First-principles data

1. reaction Ru(CH2CHCHCH2)(PhEt)* → Ru(cyclo[C(CHCH3)CHCHCHCHCH])(CH2CHCHCH2)* + H* on Ru(0001) precovered with 5.0 O per nm², 1.59 nm² cell, PhEt: ethylbenzene: rev-vdW-DF2 (remark: this method missed its lab check on clean surfaces' barriers) transition-state level on the energy profile, with the gas-phase reactant as zero -2.29 eV, change in apparent activation energy relative to the clean surface, both measured from the gas phase 0.64 eV
2. the reaction Mo(PhEt)2* → Mo(PhEt)* + PhEt* on Mo(110) precovered with 4.6 NH per nm², 1.75 nm² cell, PhEt: ethylbenzene: r2SCAN+rVV10//rev-vdW-DF2 (remark: the same calculation in rev-vdW-DF2 missed its lab check on clean surfaces' barriers; the path may rise further; any barrier to entering the layer is left out; only an estimate, as no saddle converged) transition-state level on the energy profile, with the gas-phase reactant as zero -0.45 eV